Computed values

r2SCAN's bands fitted to HSE06's (without spin-orbit coupling) predicts that NaSrHgBi (space group P4_2/mmc, no. 131) (temperature: 300, bands: hse06, carriers: holes, doping: 19) has a band gap of the bands used, in HSE06 of 0.43 eV. r2SCAN's bands fitted to HSE06's (without spin-orbit coupling) predicts that KBaBiUO7 (space group Imma, no. 74) (temperature: 900, bands: hse06, carriers: electrons, doping: 19) has a band gap of the bands used, in HSE06 of 2.67 eV. r2SCAN's bands fitted to HSE06's (without spin-orbit coupling) predicts that Os2HfSi (space group Fm-3m, no. 225) (temperature: 900, bands: hse06, carriers: holes, doping: 19) has a band gap of the bands used, in HSE06 of 1.12 eV. r2SCAN's bands fitted to HSE06's (without spin-orbit coupling) predicts that InGaAs2 (space group I-42d, no. 122) (temperature: 300, bands: hse06, carriers: holes, doping: 19) has a band gap of the bands used, in HSE06 of 0.87 eV.